Relaxed structures from a DFT study of an O vacancy near the interface of amorphous La2O3 on amorphous HfO2

They can include metastable forms and reference structures, such as a clean host or a free molecule. Learned potentials proposed many of the starting structures, and made any amorphous part.

A periodic cell (Hf40La36O133, charge +1, net moment 1 μB), relaxed in HSE06:
209
Lattice="11 0 0 0 11 0 0 0 24.8596" pbc="T T T"
La 1.967 9.208 0.065
O 4.467 6.151 0.313
Hf 9.63 7.109 0.274
O 8.251 2.229 0.387
La 1.107 4.724 0.498
O 0.528 7.471 0.801
La 7.585 10.476 0.946
O 0.766 10.885 0.946
La 4.51 1.975 0.966
La 7.517 4.383 1.432
O 9.542 5.459 1.459
O 8.867 8.453 1.515
O 0.301 2.925 1.649
O 5.958 8.573 1.55
O 2.869 8.612 2.036
O 5.95 0.577 2.307
O 4.12 3.607 2.496
La 4.038 5.872 2.8
O 1.573 5.611 2.884
La 0.718 0.682 3.021
O 6.384 5.77 3.082
La 0.808 7.823 3.187
La 4.617 9.688 3.238
O 9.46 0.196 3.4
La 7.771 7.59 3.447
O 8.119 3.561 3.561
La 10.453 4.401 3.609
O 3.111 0.499 3.84
La 7.576 1.322 3.984
O 9.91 6.822 4.163
O 6.708 9.316 4.53
O 0.825 9.836 4.455
La 3.651 2.659 4.606
O 3.899 8.198 5.002
O 4.201 4.974 5.069
O 5.829 2.303 5.314
La 6.528 4.59 5.34
La 9.799 10.129 5.759
O 10.281 4.252 5.87
O 7.389 6.664 5.853
La 2.6 10.432 6.067
O 8.425 0.898 6.158
La 2.737 6.47 6.531
O 0.697 7.57 6.525
La 5.765 8.318 6.526
La 9.704 6.426 6.624
O 2.806 1.964 6.72
La 0.567 2.651 7.048
O 5.063 10.504 7.071
O 0.524 10.889 7.113
La 6.567 1.264 7.449
O 9.15 8.776 7.631
O 1.764 4.565 7.764
O 3.067 8.674 7.787
O 6.491 3.568 7.908
O 4.414 5.822 7.991
La 3.925 3.503 8.369
La 0.663 8.875 8.512
O 9.677 5.825 8.901
O 5.913 8.225 9.085
La 4.321 10.03 9.305
O 0.468 2.384 9.369
O 7.482 0.248 9.498
O 4.551 1.388 9.539
La 7.72 4.787 9.579
La 8.058 8.983 9.689
La 0.651 4.983 9.966
La 4.067 6.709 10.032
O 1.764 7.121 9.997
O 2.085 10.351 9.985
La 9.703 0.99 10.243
O 2.877 3.952 10.429
O 10.265 9.596 10.352
O 8.954 3.258 10.6
La 2.109 1.439 10.792
O 5.87 4.118 11.129
La 6.171 1.813 11.335
O 3.934 8.616 11.576
O 7.831 5.97 11.721
La 1.342 8.845 11.757
O 8.358 1.147 12.182
O 0.085 1.361 12.23
O 4.424 5.926 12.34
O 10.812 7.112 12.349
O 7.678 9.522 12.318
O 3.872 1.667 12.368
O 0.951 4.663 12.428
La 3.17 3.936 12.799
Hf 6.366 5.171 12.826
La 9.594 3.217 12.907
La 8.69 7.66 13.092
O 2.038 10.752 13.193
O 7.187 3.32 13.343
Hf 4.243 7.726 13.347
O 6.027 0.771 13.607
O 2.236 7.495 13.568
O 6.239 7.21 13.677
Hf 8.032 10.937 13.659
Hf 0.747 6.173 13.817
Hf 3.873 0.388 13.999
O 9.879 9.881 14.137
Hf 0.417 0.58 14.156
O 4.408 9.459 14.431
O 5.214 4.394 14.475
O 9.586 1.513 14.563
O 1.337 2.285 14.627
O 10.587 4.57 14.718
O 7.899 5.846 14.82
O 2.385 5.04 14.884
Hf 6.286 2.468 14.962
O 10.31 7.243 15.021
O 4.197 2.006 15.071
O 7.65 8.995 15.421
O 4.463 7.074 15.48
O 7.484 0.788 15.679
Hf 6.569 7.141 15.747
O 2.707 10.883 15.899
Hf 1.123 3.717 15.97
O 8.06 3.33 16.063
Hf 4.125 4.907 16.122
Hf 9.391 5.46 16.141
Hf 9.714 8.933 16.068
O 10.986 0.032 16.203
Hf 3.949 9.117 16.419
O 5.113 0.032 16.489
Hf 9.283 1.453 16.68
O 5.453 3.042 16.867
O 2.911 3.442 16.862
O 0.395 5.672 16.888
O 8.67 7.213 17.031
Hf 6.827 10.276 17.042
Hf 3.765 1.543 17.169
O 10.685 2.912 17.168
O 5.932 5.592 17.21
O 2.227 8.386 17.19
O 5.764 8.47 17.208
O 8.826 10.443 17.428
O 3.348 6.05 17.638
Hf 1.446 10.358 17.559
O 10.846 8.948 17.741
Hf 7.11 3.675 17.864
O 1.852 1.39 18.049
O 8.749 4.907 18.04
O 7.896 1.831 18.21
Hf 1.431 6.614 18.292
O 3.484 10.327 18.261
O 1.425 4.508 19.003
Hf 4.835 6.256 18.971
O 6.247 10.327 18.989
O 10.105 1.058 19.108
O 4.614 1.701 19.138
Hf 0.568 2.636 19.168
Hf 8.888 6.532 19.195
O 8.471 8.511 19.23
Hf 9.849 10.017 19.328
O 10.858 6.961 19.641
O 0.921 10.325 19.571
O 6.846 6.519 19.671
O 4.441 4.565 19.845
O 7.021 3.432 19.865
Hf 4.467 10.807 19.939
O 2.712 6.654 20.078
O 4.78 7.956 20.069
Hf 6.683 8.639 20.156
Hf 8.436 1.867 20.342
O 9.934 3.295 20.327
Hf 5.248 2.852 20.794
Hf 2.426 4.686 20.815
O 8.485 10.768 20.794
O 1.689 2.619 20.867
O 3.151 9.667 21.15
O 10.344 9.135 21.248
O 9.068 5.89 21.27
O 5.732 9.966 21.404
O 0.64 5.205 21.496
Hf 1.223 9.965 21.479
O 6.712 1.697 21.635
O 4.125 1.069 21.653
Hf 3.605 7.67 21.821
O 7.568 7.981 21.812
Hf 10.824 7.024 21.926
O 3.702 3.502 22.039
Hf 10.131 4.035 22.289
O 6.086 4.258 22.292
O 9.1 2.181 22.437
Hf 7.34 5.954 22.448
O 1.54 8.142 22.42
Hf 8.577 9.595 22.548
O 2.997 5.866 22.558
O 1.096 0.427 22.737
O 5.371 6.714 22.68
Hf 2.437 2.049 22.846
Hf 4.998 10.727 23.11
O 9.703 8.096 23.35
O 0.619 3.109 23.422
O 8.378 4.408 23.364
Hf 7.281 2.583 23.463
Hf 4.468 4.798 23.593
O 10.616 5.763 23.637
O 4.108 8.843 23.65
O 6.704 9.45 23.839
O 9.086 10.708 24.045
O 3.387 0.617 24.13
O 6.088 0.982 24.194
O 3.056 3.448 24.424
O 7.422 6.632 24.413
La 10.448 1.454 24.639
Hf 5.689 7.753 24.623
O 5.849 3.626 24.729

A periodic cell (Hf40La36O133), relaxed in HSE06:
209
Lattice="11 0 0 0 11 0 0 0 24.8596" pbc="T T T"
La 1.947 9.265 0.043
O 4.444 6.202 0.301
Hf 9.627 7.174 0.279
O 8.248 2.249 0.353
La 1.101 4.797 0.429
O 0.503 7.561 0.828
O 0.71 10.929 0.826
La 7.594 10.592 0.899
La 4.471 1.963 1.092
La 7.536 4.434 1.379
O 8.772 8.537 1.404
O 0.286 2.977 1.53
O 9.556 5.574 1.529
O 5.874 8.664 1.537
O 2.839 8.673 2.026
O 6.073 0.623 2.34
O 4.43 3.705 2.546
O 1.564 5.626 2.836
La 4.036 5.955 2.752
La 0.803 0.707 2.945
O 6.434 5.88 2.988
O 3.283 0.857 3.166
La 0.873 7.88 3.242
La 4.573 9.787 3.2
O 9.482 0.154 3.362
La 7.763 7.807 3.406
O 8.142 3.559 3.481
La 10.575 4.224 3.548
La 7.659 1.3 4.041
O 9.833 7.816 4.405
O 1.117 9.953 4.427
O 6.614 9.41 4.545
La 3.665 2.716 4.578
La 6.56 4.655 5
O 4.186 5.058 4.986
O 3.892 8.221 4.958
O 5.901 2.414 5.48
La 9.95 10.041 5.659
O 10.281 4.317 5.778
O 7.377 6.632 5.782
O 8.525 0.831 6.178
La 2.682 10.37 6.197
O 0.783 7.461 6.494
La 5.731 8.264 6.484
La 2.773 6.345 6.556
La 9.682 6.477 6.579
O 2.862 1.862 6.675
La 0.585 2.618 6.938
O 5.079 10.415 7.125
O 0.66 10.695 7.163
La 6.653 1.111 7.456
O 9.24 8.73 7.606
O 1.768 4.447 7.722
O 3.145 8.526 7.798
O 4.47 5.563 8.038
La 3.919 3.313 8.386
La 0.682 8.74 8.52
O 6.522 3.012 8.764
O 9.65 5.888 8.857
O 5.974 8.055 9.07
O 0.524 2.233 9.298
La 4.378 9.838 9.384
O 7.495 0.077 9.474
O 4.357 1.192 9.635
La 8.122 8.864 9.636
La 7.757 4.789 9.685
La 0.576 4.827 9.945
O 1.759 6.982 10.012
O 2.126 10.184 9.985
La 4.037 6.5 10.064
La 9.697 0.967 10.214
O 10.286 9.606 10.34
O 2.881 3.905 10.426
O 9.326 3.468 10.608
La 2.123 1.294 10.763
La 6.082 1.857 11.168
O 5.846 4.159 11.232
O 3.939 8.515 11.559
La 1.338 8.785 11.744
O 7.844 5.958 11.776
O 8.293 1.243 12.079
O 0.05 1.298 12.217
O 7.691 9.561 12.309
O 3.848 1.66 12.37
O 0.933 4.664 12.436
O 4.383 5.886 12.417
O 10.778 7.117 12.374
La 3.136 3.889 12.812
La 9.63 3.244 12.904
Hf 6.368 5.173 12.902
La 8.664 7.699 13.117
O 2.039 10.735 13.171
O 7.223 3.346 13.392
Hf 4.22 7.7 13.357
Hf 8.013 0.025 13.581
O 6.015 0.787 13.589
O 2.209 7.502 13.597
O 6.223 7.224 13.698
Hf 0.726 6.173 13.826
Hf 3.877 0.385 13.991
Hf 0.401 0.554 14.123
O 9.856 9.889 14.128
O 4.393 9.448 14.423
O 9.555 1.494 14.522
O 5.207 4.379 14.51
O 1.287 2.288 14.605
O 10.573 4.582 14.732
O 7.873 5.851 14.848
Hf 6.271 2.473 14.95
O 2.368 5.035 14.893
O 10.287 7.254 15.037
O 4.167 2.01 15.063
O 4.444 7.068 15.496
O 7.632 8.981 15.451
O 7.466 0.791 15.661
Hf 6.548 7.145 15.771
O 2.684 10.879 15.882
Hf 1.105 3.709 15.966
O 8.056 3.324 16.069
Hf 4.102 4.906 16.134
Hf 9.695 8.961 16.059
O 10.961 0.037 16.188
Hf 9.379 5.473 16.154
Hf 3.929 9.12 16.412
O 5.095 0.031 16.461
Hf 9.257 1.465 16.646
O 5.439 3.027 16.871
O 2.89 3.44 16.867
O 0.383 5.673 16.892
Hf 6.811 10.283 17.026
O 8.661 7.216 17.052
Hf 3.752 1.542 17.164
O 10.667 2.911 17.164
O 5.91 5.588 17.222
O 2.212 8.393 17.194
O 5.737 8.476 17.222
O 8.809 10.469 17.423
Hf 1.428 10.367 17.542
O 3.328 6.054 17.646
O 10.825 8.968 17.731
Hf 7.096 3.672 17.86
O 1.83 1.396 18.034
O 8.729 4.913 18.045
O 7.899 1.838 18.205
O 3.471 10.351 18.244
Hf 1.414 6.615 18.3
O 1.409 4.531 19.008
Hf 4.815 6.267 18.978
O 6.222 10.346 18.972
O 4.593 1.716 19.134
O 10.102 1.073 19.155
Hf 0.558 2.652 19.17
Hf 8.863 6.551 19.186
O 8.449 8.533 19.221
Hf 9.834 10.035 19.319
O 10.833 6.985 19.634
O 0.913 10.329 19.551
O 6.826 6.538 19.657
O 7.002 3.431 19.86
O 4.418 4.576 19.852
Hf 4.447 10.824 19.932
O 2.697 6.668 20.082
O 4.762 7.968 20.072
Hf 6.66 8.661 20.144
Hf 8.427 1.883 20.345
O 9.925 3.331 20.306
O 1.7 2.644 20.848
Hf 5.229 2.867 20.797
Hf 2.41 4.703 20.829
O 8.449 10.779 20.774
O 3.133 9.682 21.132
O 10.328 9.162 21.231
O 9.049 5.905 21.271
O 5.711 9.989 21.391
O 0.622 5.248 21.487
Hf 1.21 9.991 21.462
O 4.105 1.092 21.645
O 6.684 1.704 21.644
Hf 3.591 7.687 21.829
O 7.544 7.991 21.794
Hf 10.803 7.064 21.914
O 3.697 3.525 22.059
Hf 10.104 4.078 22.263
O 6.079 4.282 22.273
O 9.075 2.232 22.4
O 1.521 8.169 22.414
Hf 7.321 5.979 22.454
Hf 8.547 9.618 22.526
O 2.977 5.885 22.57
O 1.089 0.472 22.692
O 5.354 6.737 22.68
Hf 2.443 2.07 22.858
Hf 4.987 10.767 23.107
O 9.685 8.133 23.333
O 0.629 3.164 23.366
O 8.368 4.436 23.38
Hf 7.249 2.609 23.464
Hf 4.467 4.809 23.614
O 10.598 5.81 23.634
O 4.099 8.876 23.631
O 6.691 9.487 23.812
O 9.061 10.785 23.962
O 3.369 0.636 24.12
O 6.055 1.015 24.218
O 7.399 6.659 24.41
O 3.054 3.478 24.462
La 10.446 1.506 24.578
Hf 5.684 7.805 24.617
O 5.851 3.663 24.711

A periodic cell (Hf40La36O133), relaxed in HSE06:
209
Lattice="11 0 0 0 11 0 0 0 24.8596" pbc="T T T"
La 2.019 9.264 0.066
Hf 9.661 7.16 0.249
O 8.262 2.296 0.332
O 4.486 6.201 0.277
La 1.088 4.762 0.459
O 0.546 7.551 0.769
O 0.912 0.004 0.891
La 4.545 2.007 0.962
La 7.672 10.568 1.001
La 7.585 4.428 1.337
O 9.606 5.503 1.412
O 8.891 8.475 1.505
O 5.986 8.632 1.533
O 0.263 2.986 1.58
O 2.892 8.615 2.045
O 5.97 0.639 2.362
O 4.197 3.604 2.52
La 3.994 5.883 2.713
O 1.57 5.631 2.799
O 9.272 0.316 2.87
La 0.647 0.68 3.017
O 6.391 5.838 2.982
La 0.797 7.83 3.171
La 4.637 9.708 3.252
La 7.794 7.654 3.416
O 8.096 3.596 3.481
La 10.499 4.364 3.59
O 3.13 0.463 3.926
La 7.61 1.363 4.016
O 9.9 6.872 4.159
O 0.697 9.852 4.412
La 3.615 2.656 4.619
O 6.719 9.325 4.56
La 6.514 4.666 5.049
O 4.175 5.064 4.965
O 3.868 8.285 5.035
O 5.875 2.433 5.489
O 7.372 6.632 5.826
O 10.177 4.232 5.87
La 9.831 10.056 5.869
O 8.477 0.853 6.146
La 2.616 10.419 6.084
La 2.753 6.368 6.535
O 0.732 7.515 6.492
La 5.731 8.256 6.536
La 9.693 6.394 6.599
O 2.844 1.893 6.736
La 0.542 2.648 6.962
O 5.018 10.42 7.11
O 0.562 10.727 7.179
La 6.588 1.129 7.464
O 9.188 8.715 7.637
O 1.733 4.506 7.735
O 3.15 8.416 7.886
O 4.472 5.588 8
La 3.9 3.343 8.398
La 0.708 8.724 8.541
O 6.499 3.037 8.725
O 9.661 5.865 8.892
O 5.97 8.087 9.076
O 0.531 2.251 9.339
La 4.343 9.864 9.364
O 7.503 0.098 9.462
O 4.373 1.208 9.636
La 7.755 4.78 9.683
La 8.097 8.878 9.706
La 0.566 4.834 9.971
La 4.006 6.562 10.013
O 2.104 10.204 9.981
O 1.724 7.005 10.06
La 9.716 0.966 10.223
O 2.884 3.925 10.429
O 10.284 9.595 10.351
O 9.303 3.451 10.624
La 2.132 1.312 10.778
La 6.098 1.847 11.182
O 5.862 4.136 11.241
O 3.933 8.546 11.555
O 7.837 5.988 11.754
La 1.327 8.801 11.764
O 8.311 1.231 12.092
O 0.063 1.29 12.227
O 7.704 9.557 12.306
O 3.869 1.673 12.374
O 0.947 4.658 12.448
O 4.409 5.909 12.379
O 10.786 7.11 12.386
La 3.168 3.914 12.795
La 9.646 3.233 12.917
Hf 6.382 5.182 12.89
La 8.682 7.693 13.128
O 2.059 10.745 13.174
Hf 4.233 7.71 13.34
O 7.247 3.357 13.396
Hf 8.032 0.018 13.593
O 6.035 0.791 13.589
O 2.226 7.502 13.596
O 6.235 7.231 13.694
Hf 0.744 6.17 13.832
Hf 3.896 0.392 13.991
Hf 0.422 0.553 14.136
O 9.878 9.883 14.128
O 4.411 9.454 14.416
O 9.571 1.484 14.532
O 5.219 4.389 14.496
O 1.298 2.288 14.615
O 10.588 4.581 14.736
O 7.891 5.859 14.841
Hf 6.293 2.48 14.947
O 2.387 5.036 14.892
O 10.307 7.254 15.043
O 4.189 2.014 15.064
O 7.651 8.987 15.443
O 4.459 7.075 15.488
O 7.481 0.796 15.665
Hf 6.56 7.151 15.763
O 2.699 10.882 15.879
Hf 1.123 3.713 15.97
O 8.076 3.329 16.07
Hf 4.121 4.907 16.128
Hf 9.715 8.961 16.066
O 10.979 0.03 16.193
Hf 9.395 5.478 16.152
Hf 3.946 9.121 16.403
O 5.11 0.03 16.456
Hf 9.275 1.463 16.659
O 5.457 3.041 16.864
O 2.911 3.441 16.864
O 0.401 5.676 16.89
O 8.679 7.222 17.049
Hf 6.828 10.285 17.023
Hf 3.77 1.544 17.157
O 10.683 2.913 17.164
O 5.934 5.596 17.215
O 2.228 8.394 17.188
O 5.753 8.479 17.215
O 8.825 10.463 17.423
Hf 1.448 10.369 17.549
O 3.35 6.057 17.636
O 10.848 8.967 17.74
Hf 7.114 3.679 17.857
O 1.85 1.399 18.03
O 8.75 4.916 18.043
O 7.903 1.837 18.202
O 3.49 10.349 18.24
Hf 1.437 6.626 18.287
O 1.432 4.522 18.994
Hf 4.839 6.274 18.967
O 6.25 10.346 18.971
O 10.111 1.073 19.124
O 4.616 1.715 19.122
Hf 0.576 2.649 19.163
Hf 8.891 6.552 19.184
O 8.477 8.533 19.221
Hf 9.857 10.035 19.326
O 10.864 6.982 19.629
O 0.932 10.347 19.558
O 6.851 6.537 19.668
O 4.447 4.578 19.831
O 7.027 3.439 19.857
Hf 4.471 10.821 19.926
O 2.724 6.671 20.065
O 4.788 7.977 20.057
Hf 6.692 8.662 20.145
Hf 8.445 1.881 20.333
O 9.945 3.32 20.306
Hf 5.248 2.864 20.779
Hf 2.435 4.703 20.805
O 8.482 10.783 20.789
O 1.708 2.637 20.851
O 3.154 9.68 21.119
O 10.357 9.162 21.232
O 9.078 5.909 21.254
O 5.734 9.984 21.385
O 0.65 5.23 21.475
Hf 1.233 9.988 21.47
O 4.132 1.089 21.632
O 6.704 1.699 21.622
Hf 3.62 7.699 21.814
O 7.583 8.004 21.794
Hf 10.836 7.054 21.904
O 3.714 3.524 22.03
Hf 10.138 4.063 22.266
O 6.099 4.282 22.266
O 9.096 2.214 22.402
Hf 7.35 5.986 22.427
O 1.553 8.167 22.41
O 3.007 5.891 22.54
Hf 8.574 9.629 22.555
O 1.123 0.455 22.719
O 5.385 6.744 22.658
Hf 2.454 2.071 22.843
Hf 5.041 10.769 23.099
O 8.389 4.443 23.35
O 9.707 8.122 23.319
Hf 7.285 2.617 23.43
O 0.63 3.134 23.387
Hf 4.481 4.831 23.577
O 10.626 5.801 23.605
O 4.14 8.885 23.63
O 6.739 9.492 23.81
O 9.133 10.732 24.04
O 3.432 0.65 24.108
O 6.119 1.021 24.196
O 3.073 3.481 24.42
O 7.442 6.665 24.394
Hf 5.73 7.811 24.612
La 10.47 1.493 24.653
O 5.859 3.667 24.704

A periodic cell (Hf40La36O133, charge -1, net moment 1 μB), relaxed in HSE06:
209
Lattice="11 0 0 0 11 0 0 0 24.8596" pbc="T T T"
La 1.957 9.257 0.053
O 4.453 6.218 0.291
Hf 9.619 7.157 0.281
O 8.264 2.328 0.352
La 1.144 4.814 0.403
O 0.485 7.576 0.844
O 0.774 10.955 0.81
La 7.668 10.623 0.989
La 4.477 1.966 1.094
La 7.488 4.465 1.427
O 8.729 8.486 1.394
O 0.357 2.98 1.52
O 9.543 5.551 1.521
O 5.848 8.681 1.535
O 2.824 8.661 2.038
O 6.071 0.674 2.378
O 4.468 3.71 2.544
O 9.271 0.233 2.828
O 1.595 5.614 2.751
La 4.036 5.963 2.75
La 0.739 0.719 2.924
O 6.402 5.907 3.011
O 3.231 0.875 3.133
La 4.559 9.813 3.194
La 0.88 7.86 3.262
La 7.732 7.804 3.426
La 10.598 4.231 3.492
O 8.144 3.669 3.558
La 7.723 1.384 4.017
O 9.825 7.817 4.4
O 1.018 9.969 4.406
O 6.503 9.359 4.528
La 3.685 2.693 4.566
O 4.12 5.065 4.991
O 3.771 8.269 4.963
La 6.524 4.683 5.095
O 5.856 2.422 5.498
O 10.751 4.539 5.679
O 7.35 6.715 5.738
La 9.938 9.937 5.748
O 8.44 0.655 6.084
La 2.625 10.297 6.203
O 0.742 7.506 6.514
La 5.648 8.253 6.473
O 2.791 1.866 6.633
La 2.682 6.28 6.566
La 9.642 6.415 6.6
La 0.56 2.658 6.923
O 5.034 10.418 7.122
O 0.63 10.603 7.204
La 6.652 1.106 7.438
O 9.229 8.693 7.627
O 1.775 4.444 7.817
O 3.143 8.464 7.815
O 4.462 5.521 8.012
La 3.885 3.274 8.399
La 0.652 8.658 8.576
O 6.425 2.886 8.916
O 9.707 5.987 8.923
O 5.944 8.027 9.077
O 0.53 2.193 9.28
O 7.488 0.03 9.446
La 4.35 9.824 9.383
O 4.282 1.151 9.647
La 7.785 4.721 9.614
La 8.102 8.816 9.648
La 0.58 4.824 9.973
La 4.076 6.495 10.036
O 1.79 6.956 10.05
O 2.104 10.147 9.998
La 9.681 0.951 10.181
O 10.25 9.596 10.365
O 2.881 3.849 10.454
O 9.354 3.474 10.607
La 2.101 1.275 10.771
La 6.056 1.851 11.13
O 5.846 4.165 11.232
O 3.947 8.521 11.568
O 7.84 5.982 11.743
La 1.355 8.773 11.765
O 8.282 1.239 12.061
O 0.037 1.292 12.222
O 7.674 9.554 12.321
O 3.838 1.649 12.382
O 4.393 5.891 12.41
O 10.794 7.105 12.387
O 0.945 4.654 12.457
La 3.157 3.886 12.808
La 9.635 3.237 12.897
Hf 6.385 5.176 12.877
La 8.676 7.694 13.107
O 2.035 10.724 13.185
O 7.239 3.354 13.394
Hf 4.233 7.696 13.356
Hf 8.004 0.03 13.568
O 6.015 0.789 13.605
O 2.223 7.493 13.614
O 6.235 7.226 13.7
Hf 0.739 6.163 13.84
Hf 3.88 0.387 13.999
Hf 0.394 0.548 14.117
O 9.855 9.889 14.128
O 4.395 9.447 14.427
O 9.55 1.494 14.521
O 5.222 4.386 14.509
O 1.288 2.277 14.614
O 10.58 4.573 14.739
O 7.891 5.859 14.846
Hf 6.279 2.482 14.946
O 2.378 5.026 14.903
O 10.298 7.255 15.042
O 4.173 2.015 15.069
O 4.456 7.065 15.499
O 7.636 8.982 15.46
O 7.468 0.797 15.668
Hf 6.557 7.144 15.769
O 2.692 10.879 15.889
Hf 1.114 3.7 15.97
O 8.067 3.332 16.072
Hf 4.115 4.901 16.136
Hf 9.698 8.96 16.059
O 10.964 0.041 16.188
Hf 9.386 5.469 16.156
Hf 3.937 9.118 16.414
O 5.1 0.028 16.464
Hf 9.26 1.466 16.639
O 5.45 3.031 16.873
O 2.9 3.437 16.876
O 0.393 5.671 16.892
Hf 6.819 10.284 17.028
O 8.67 7.216 17.052
Hf 3.758 1.539 17.168
O 10.672 2.908 17.17
O 5.923 5.589 17.226
O 2.216 8.392 17.195
O 5.744 8.476 17.224
O 8.815 10.478 17.427
Hf 1.432 10.367 17.543
O 3.341 6.054 17.645
O 10.827 8.976 17.73
Hf 7.108 3.671 17.865
O 1.833 1.396 18.037
O 8.737 4.916 18.05
O 7.918 1.844 18.21
O 3.476 10.352 18.246
Hf 1.425 6.613 18.299
O 1.417 4.533 19.008
Hf 4.826 6.271 18.98
O 6.229 10.353 18.973
O 4.6 1.718 19.134
O 10.113 1.071 19.19
Hf 0.561 2.653 19.175
Hf 8.874 6.558 19.185
O 8.453 8.537 19.215
Hf 9.84 10.036 19.328
O 10.846 6.994 19.626
O 0.92 10.323 19.551
O 6.836 6.539 19.669
O 4.427 4.578 19.85
O 7.009 3.429 19.865
Hf 4.451 10.826 19.937
O 2.713 6.669 20.078
O 4.773 7.976 20.067
Hf 6.671 8.671 20.149
O 9.929 3.34 20.305
Hf 8.434 1.882 20.361
O 1.707 2.649 20.847
Hf 5.235 2.868 20.801
Hf 2.419 4.708 20.83
O 8.446 10.773 20.785
O 3.133 9.68 21.119
O 10.335 9.165 21.235
O 9.063 5.924 21.26
O 5.711 9.994 21.392
O 0.631 5.255 21.48
Hf 1.215 9.993 21.465
O 4.113 1.097 21.643
O 6.688 1.707 21.654
Hf 3.602 7.698 21.83
O 7.555 8.001 21.793
Hf 10.807 7.072 21.917
O 3.702 3.53 22.057
Hf 10.117 4.081 22.26
O 6.079 4.293 22.265
O 9.085 2.234 22.401
Hf 7.324 5.989 22.433
O 1.529 8.174 22.419
O 2.979 5.893 22.571
Hf 8.545 9.628 22.556
O 1.101 0.479 22.688
O 5.355 6.75 22.665
Hf 2.452 2.071 22.861
Hf 5.021 10.785 23.119
O 8.377 4.455 23.34
O 9.687 8.133 23.338
O 0.637 3.165 23.363
Hf 7.258 2.633 23.477
Hf 4.48 4.825 23.61
O 10.612 5.813 23.627
O 4.112 8.891 23.628
O 6.709 9.499 23.804
O 9.082 10.797 23.981
O 3.392 0.647 24.112
O 6.077 1.038 24.232
O 7.394 6.653 24.394
O 3.069 3.49 24.455
La 10.446 1.522 24.606
Hf 5.704 7.832 24.616
O 5.858 3.685 24.709
